Calculated properties

Q: What does r2SCAN+U give for γ-MnO(OH) in P21/c?
A: The rms displacement at 298 K (H, a) is 0.123 Å, the rms displacement at 298 K (H, b) is 0.132 Å and the rms displacement at 298 K (H, c) is 0.120 Å.

Task: estimate the r2SCAN+rVV10 with HSE06 band edges result for a LaCrO3(110)/La2Pd2O5(110) heterostructure.
Answer: valence offset (film less substrate) -0.30 eV and conduction offset (film less substrate) 1.24 eV

Task: estimate the r2SCAN with HSE06 band edges result for Dy_Nb in DyNbO4 (dysprosium orthoniobate) in I41/a (in the growth that favours it most).
Answer: formation energy with Fermi level at valence band top (charge -1) 4.43 eV and formation energy with Fermi level at valence band top (charge -2) 5.68 eV

Task: estimate the r2SCAN + SOC result for hole carriers in Ba2Mg2Sb3 in C2/m (remark: The undoped crystal's own electrons and holes change the coefficient by 10 μV/K or more up to 10¹⁸ per cm³ at 600 K and up to 10¹⁹ at 900 K, and the second set's often at heavier doping and lower temperature too. Those values hang on the gap, and on giving electrons and holes the same relaxation time. r2SCAN usually makes a gap too narrow. HSE06 gives these bands a gap of 0.68 eV).
Answer: Seebeck coefficient at 300 K (doping 1e+21 per cm³) -3 μV/K

Q: What does r2SCAN + SOC give for CoNiPt4 in P4/mmm?
A: The magnetic anisotropy constant is -4.27 MJ/m³ and the magnetic anisotropy energy is -1.1 meV per magnetic atom.

Q: What does r2SCAN+U shifted to the HSE06 gap give for AuCrO4 in P21/m?
A: The direct absorption at 589 nm is 19 per μm.

Task: estimate the HSE06 + SOC result for holes in BiSbTe3 in P2/m.
Answer: highest power factor over relaxation time (900 K) 54 ×10¹⁰ W/(m K² s)

Task: estimate the r2SCAN+rVV10 result for SiOF2 in P21.
Answer: rms displacement along one axis at 0 K (Si) 0.053 Å, rms displacement along one axis at 0 K (O) 0.070 Å and rms displacement along one axis at 0 K (F) 0.077 Å

Q: What does r²SCAN give for ZrIrPtIn in I-4m2?
A: The field gradient Vzz (Ir) is -14.4 ×10²¹ V/m² and the field gradient's asymmetry (Ir) is 0.00.

Q: What does r2SCAN + SOC give for La2Ni15In2 in R-3m?
A: The magnetic anisotropy constant is 0.017 MJ/m³ and the magnetic anisotropy energy is 0.0019 meV per magnetic atom.

Task: estimate the r²SCAN result for W_i migration in Si (elemental silicon) (q=0) (remark: only the highest hops were relaxed with spin polarisation; At the saddle of hop 1 the triplet is lower still, by 0.14 eV, so the defect may change its spin there; Yamaguchi's spin projection, with the triplet's ⟨S²⟩ of 2.16, would put the pure singlet at the saddle of hop 1 at roughly 2.6 eV; If the spin changes on the way, to 2 unpaired electrons, the barrier in r2SCAN could be as low as 2.33 eV).
Answer: migration barrier (at least along [0 1 1]) 2.47 eV

Task: estimate the r2SCAN + SOC result for Tl3Cd2MnCl9 in P-3m1.
Answer: orbital moments (spins along a, Mn) 0.004 μB and orbital moments (spins along [−0.12 −0.25 1], Mn) 0.004 μB

Task: estimate the r2SCAN+rVV10 result for TlAgTcBr6 in P312.
Answer: Curie Weiss temperature -75 K

Task: estimate the r²SCAN result for Ba2PtCu6Ga in R-3m.
Answer: field gradient Vzz (Pt) -28.5 ×10²¹ V/m² and field gradient's asymmetry (Pt) 0.00

Task: estimate the r2SCAN+rVV10 result for Li(O2)4 in R-3m.
Answer: field gradient Vzz (Li) -0.10 ×10²¹ V/m², quadrupole coupling size (Li) 0.097 MHz and highest NQR line (Li) 0.048 MHz

Task: estimate the G0W0 from r2SCAN, plus r2SCAN's shift by spin-orbit coupling result for pyrochlore Y2Ti2O7 in Fd-3m (on the r2SCAN structure).
Answer: computed least direct gap 4.61 eV